Simulation summary

DFT (r2SCAN) gives Ta on Hf's site next to a vacancy of Hf in HfZrO4 [Pc] (polar orthorhombic phase, Hf and Zr in alternate (001) planes, charge -1) (remark: such values missed their lab check) an initial-state O 1s BE shift vs. pristine bulk (one atom at 1.4 Å from the defect center, lower-valued of 2 distinct environments there) of -0.43 eV, an initial-state O 1s core-level binding energy shift relative to the pristine crystal for an atom 1.4 Å from the defect center (higher value of 2 inequivalent site types at that distance) of -0.30 eV, an O 1s XPS binding energy shift from the pristine host (initial-state approximation, one atom 2.5 Å away from the defect center) of 1.92 eV, an O 1s XPS binding energy shift from the pristine host (initial-state approximation, one atom 2.7 Å away from the defect center) of 0.08 eV, an O 1s XPS binding energy shift from the pristine host (initial-state approximation, one atom 2.9 Å away from the defect center) of 0.00 eV and an initial-state O 1s BE shift vs. pristine bulk (one atom at 3.0 Å from the defect center, lower-valued of 2 distinct environments there) of 0.13 eV.
DFT (r2SCAN) gives Br on the O site (Br_O) in monoclinic HfO2 (q = -1, 3-fold coordinated O site, host O–Hf bond lengths 2.04–2.14 Å) (remark: such values missed their lab check) an initial-state ΔBE(O 1s) w.r.t. perfect crystal (one atom at r = 3.0 Å from defect center, 3rd highest value of 3 site types at this r) of -0.20 eV, an O 1s BE shift vs. defect-free bulk in the initial-state approximation (single atom 3.0 Å from the defect centre, 2nd highest in value of 3 environments at this distance) of -0.13 eV, an initial-state ΔEB(O 1s), defective minus perfect crystal, for a single atom 3.0 Å from the defect centre (highest signed value of 3 site types there) of 0.08 eV, an O 1s XPS binding energy shift from the pristine host (initial-state approximation, one atom 3.2 Å away from the defect center) of -0.10 eV and an O 1s XPS binding energy shift from the pristine host (initial-state approximation, one atom 4.4 Å away from the defect center) of 0.32 eV.